- In<sub>5</sub>AlP<sub>5</sub>As [P3m1, No. 156]: PET-OMAD-S (machine-learned potential) formation energy from the elements -0.24 eV atom⁻¹
- In<sub>5</sub>SnBiSb<sub>2</sub>Te [P1, No. 1]: optB86b-vdW (remark: doubtful: it includes the strain energy of another functional's geometry) formation energy from the elements -0.04 eV atom⁻¹
- NbSn2S6 [R-3]: DFT (LDA) (remark: doubtful: it includes the strain energy of another functional's geometry) formation energy from the elements -0.67 eV atom⁻¹
- In<sub>2</sub>Ga<sub>2</sub>As<sub>3</sub>Sb [Amm2, No. 38]: r2SCAN+SOC formation energy from the elements -0.33 eV atom⁻¹
- Sr<sub>3</sub>ZnN<sub>2</sub>O [P4/mmm, No. 123]: WC (remark: doubtful: it includes the strain energy of another functional's geometry) formation energy from the elements -1.24 eV atom⁻¹
- Ru<sub>2</sub>ZnAl<sub>3</sub> [Cmmm, No. 65]: r2SCAN+SOC formation energy from the elements -0.58 eV atom⁻¹
- LaZnPO [P4/nmm]: DFT-PBEsol formation energy from the elements -1.94 eV atom⁻¹
- Pb<sub>4</sub>CoCuAg<sub>2</sub>N<sub>2</sub> [I4/mmm, No. 139]: vdW-DF-cx (remark: doubtful: it includes the strain energy of another functional's geometry) formation energy from the elements 0.26 eV atom⁻¹
- Ba<sub>2</sub>Sr<sub>2</sub>Ti<sub>2</sub>Te<sub>3</sub>Se<sub>5</sub> [P1, No. 1]: DFT-r2SCAN formation energy from the elements -1.75 eV atom⁻¹
- Cd4 Hg2 S1 Se4 Te1 [Cm]: DFT-HSE06 formation energy from the elements -0.58 eV atom⁻¹
- Pb<sub>3</sub>Ge<sub>2</sub>Si [P3m1, No. 156]: PBEsol+D3(BJ) formation energy from the elements 0.42 eV atom⁻¹
- BaPdAlIn [R3m, No. 160]: r2SCAN+SOC formation energy from the elements -0.60 eV atom⁻¹
- MgLaPd<sub>2</sub> [P4/mmm, No. 123]: DFT-r2SCAN formation energy from the elements -0.69 eV atom⁻¹
- Ag3TaS2Te2 [C2]: DFT-HSE06 formation energy from the elements -0.37 eV atom⁻¹
- barium sulphate [I4<sub>1</sub>/amd, No. 141]: DFT-r2SCAN formation energy from the elements -2.41 eV atom⁻¹; vs observed: BaSO4 (Pnma): formation enthalpy -1473.2 kJ/mol (298 K)
- Sn2TeSe6 [P-31m]: HSE06+D3(BJ) formation energy from the elements -0.28 eV atom⁻¹
- SnZnS<sub>2</sub> [P6<sub>3</sub>mc, No. 186]: DFT-r2SCAN (remark: doubtful: it includes the strain energy of another functional's geometry) formation energy from the elements -0.63 eV atom⁻¹
- NaAgCd<sub>4</sub>Ga<sub>2</sub>Se<sub>8</sub> [Pm, No. 6]: LAK (remark: doubtful: it includes the strain energy of another functional's geometry) formation energy from the elements -0.81 eV atom⁻¹
- Cd6STe5 [P-3m1]: r2SCAN+rVV10+SOC formation energy from the elements -0.43 eV atom⁻¹
- W3Mo [Ama2]: rMS-RPBEl (remark: doubtful: it includes the strain energy of another functional's geometry) formation energy from the elements 0.09 eV atom⁻¹
- ScZrCu<sub>2</sub> [P4mm, No. 99]: DFT-PBEsol formation energy from the elements -0.12 eV atom⁻¹
- InGa<sub>3</sub>P<sub>2</sub>Sb<sub>2</sub> [P-4m2, No. 115]: DFT-HSE06 formation energy from the elements -0.29 eV atom⁻¹
- Zr<sub>3</sub>TiCo<sub>4</sub>Si<sub>4</sub> [I4mm, No. 107]: DFT (LDA) (remark: doubtful: it includes the strain energy of another functional's geometry) formation energy from the elements -0.83 eV atom⁻¹
- TaPt<sub>2</sub> [Immm, No. 71]: MS2 (remark: doubtful: it includes the strain energy of another functional's geometry) formation energy from the elements -0.75 eV atom⁻¹
- MgZrAg [P6<sub>3</sub>/mmc, No. 194]: DFT-r2SCAN formation energy from the elements -0.07 eV atom⁻¹
- ZrPtZn [P-62m, No. 189]: DFT-r2SCAN formation energy from the elements -0.90 eV atom⁻¹
- CuSn [P21/m]: RPA@r2SCAN (remark: doubtful: it includes the strain energy of another functional's geometry) formation energy from the elements 0.02 eV atom⁻¹
- LaPt<sub>2</sub>Au [P4/mmm, No. 123]: RPA@r2SCAN formation energy from the elements -0.72 eV atom⁻¹
- Co<sub>2</sub>Ni<sub>3</sub>Ag [P4/mmm, No. 123]: SevenNet-0 (machine-learned potential) formation energy from the elements 0.14 eV atom⁻¹
- Ga<sub>3</sub>BNAs<sub>3</sub> [Cm, No. 8]: DFT (LDA) formation energy from the elements -0.13 eV atom⁻¹
- GaAlIn2N4 [Pc]: DFT-PBEsol formation energy from the elements -0.50 eV atom⁻¹
- Al<sub>2</sub>In<sub>2</sub>NP<sub>3</sub> [Cm, No. 8]: DFT-PBEsol formation energy from the elements -0.31 eV atom⁻¹